Task: estimate the evGW0@r2SCAN result for GeIBr2 [C2/m, No. 12] (under 1 GPa pressure).
Answer: theoretical band gap 4.61 eV

Q: What does hybrid DFT (HSE06) give for Cd4S3Se [Pc, No. 7]?
A: The theoretical band gap is 1.98 eV.

Q: What does hybrid DFT (HSE06) give for Zr4TiMg5 [P4/mmm, No. 123] (-1% (001) biaxial strain)?
A: The theoretical band gap is 0.00 eV.

Task: estimate the DFT (LDA) result for Al2Ga2N2PAs [Amm2, No. 38] (ordering with Amm2 symmetry, 67% of pairs unlike).
Answer: theoretical band gap 0.00 eV

Task: estimate the HSE12 result for Ta6NbWC4N4 [Fmm2].
Answer: theoretical band gap 0.00 eV

Task: estimate the HSEsol result for IrCu [Pm-3m, No. 221].
Answer: theoretical band gap 0.00 eV

Task: estimate the DFT (r2SCAN) result for La2Ni3ZnSb4 [P-4m2].
Answer: theoretical band gap 0.00 eV

Q: What does GW (G0W0@LDA) give for SrHfTeO6 [P312, No. 149]?
A: The theoretical band gap is 5.13 eV.

Task: estimate the DFT (r2SCAN) result for TaCo4Cu [F-43m, No. 216] (biaxially strained by +4.5% in the (001) plane, cell otherwise fixed).
Answer: theoretical band gap 0.00 eV

Task: estimate the PBEsol+SOC result for SrCuMnGe2 [I-4m2, No. 119] (ε_[001] = +3%, uniaxial).
Answer: theoretical band gap 0.00 eV

Task: estimate the hybrid DFT (HSE06) result for Sb2CuTe4 [P3m1, No. 156].
Answer: theoretical band gap 0.00 eV

In experiments on unstrained WB (β, orthorhombic Bf CrB-type, Cmcm), the band gap is 0 eV (metallic, no gap).
Q: What does hybrid DFT (HSE06) give for β-tungsten monoboride (ε_[010] = -0.8%, uniaxial)?
A: The theoretical band gap is 0.00 eV.

Q: What does r2SCAN+rVV10 give for TiZr2SSe5 [P3m1, No. 156]?
A: The theoretical band gap is 0.23 eV.

Task: estimate the GW (G0W0@r2SCAN) result for CuAg3Hg2Si2S8 [P1] (at 1.5 GPa).
Answer: theoretical band gap 1.39 eV

Task: estimate the evGW@r2SCAN result for PtC2O4 [P2_1/c, No. 14].
Answer: theoretical band gap 4.42 eV

Q: What does hybrid DFT (HSE06) give for ZrTiNi2Si2 [R3m, No. 160] (constrained to the ZrTiPt2Si2 lattice)?
A: The theoretical band gap is 0.77 eV.

Q: What does vdW-DF-cx give for WRu3FeSi5 [P4mm]?
A: The theoretical band gap is 0.00 eV.

Q: What does RS-DDH give for SnSiO4 [P6_3, No. 173]?
A: The theoretical band gap is 7.32 eV.

Q: What does HSE06+D3 give for C2H6Cl5SeTa [Cmc2_1, No. 36] (-1% (001) biaxial strain)?
A: The theoretical band gap is 3.29 eV.

Q: What does rev-vdW-DF2 give for Mo2WVSe5Te3 [Pm] (at 1.5 GPa)?
A: The theoretical band gap is 0.00 eV.

Experiment gives SrS (rock salt, Fm-3m) at ambient pressure a band gap of 4.3 eV (indirect).
Task: estimate the DFT-PBEsol result for CsCl-type strontium sulfide (under 3 GPa pressure).
Answer: theoretical band gap 1.46 eV

Task: estimate the hybrid DFT (HSE06) result for MgHgGe2P4 [I-4] (+1.2% uniaxial strain along [001]).
Answer: theoretical band gap 1.90 eV

Task: estimate the hybrid DFT (HSE06) result for Ge5Si3 [P-4m2, No. 115].
Answer: theoretical band gap 0.97 eV

Q: What does HSE06@PBE give for Na4HgP2 [R-3m, No. 166] ([0001] axis strained by +1.5%, remaining dimensions unchanged)?
A: The theoretical band gap is 1.54 eV.